Crystal  Symmetry  System  Theory  Remark  Result
Sb atom occupying an Ti site in amorphous Ti42Si8N50  -  mean over sites  PBEsol on r²SCAN geometries  not checked against measurements; a learned potential made the glass  substitutional defect formation energy (bulk Sb and bulk Ti reservoirs) 4.31 eV
SiH2(NEt2)2 adsorbed on bare TiN(111), ending in Ti  -  coverage 0.68 per nm², reacted: split into SiC8H20N2 (on Ti) and 2 × H (on Ti), 2 Si-H and 1 C-H bonds opened and 1 Si-H bond formed  rev-vdW-DF2  the same calculation in r2SCAN+rVV10 missed its lab check; other products may be lower  reactive adsorption energy from the gas (negative if exothermic) -6.23 eV
NbSi2  P6222  Ir migration by the vacancy mechanism, on Si's site, paired with a vacancy of Si, rich limits set by the pure elements or spontaneous vacancies, ignoring other compounds  RPBE on r²SCAN geometries  the same calculation in r2SCAN missed its lab check; diffusion in real samples may be far faster  Q with thermal equilibrium vacancies (Nb-rich limit) 1.88 eV; Q with thermal equilibrium vacancies (Si-rich limit) 2.67 eV
F impurity in a Σ7 [-111](321) symmetric tilt boundary of FCC Ir  -  substituting for Ir, 3.62 solute atoms per nm²  r2SCAN  the solute changed the boundary's structure  minimum F-Ir distance 2.06 Å; Bader charge on the fluorine solute -0.66 e; additional expansion perpendicular to the boundary plane vs. the clean boundary -0.05 Å